With PBEsol, we obtain for a Pt-on-Pd substitution in RuPdP (F-43m) (1 of 8 replaced) a density of states within about 0.4 eV of the Fermi level of 0.432 states/eV per atom.
With PBEsol, we obtain for Cu2ZnSnSe2Te2 (Fmm2) a volume of 25.3 Å³/atom.